Simulation summary

| crystal | space group | case | functional | remark | result |
|---|---|---|---|---|---|
| gallium monophosphide (GaP) | - | substitutional Y on the Ga site, neutral charge state | HSE06 hybrid DFT | from a small supercell, whose images affect the defect strongly | isotropic on-site force constant of Y 11.4 eV/Å² |
| zinc-blende BP | F-43m | Y on B's site, neutral, Y relaxed off the site | HSE06 hybrid DFT | from a small supercell, whose images affect the defect strongly | on-site force constant of Y along the softest direction 9.8 eV/Å²; on-site force constant of Y along the intermediate principal axis 26.0 eV/Å²; on-site IFC of Y (stiffest axis) 26.0 eV/Å² |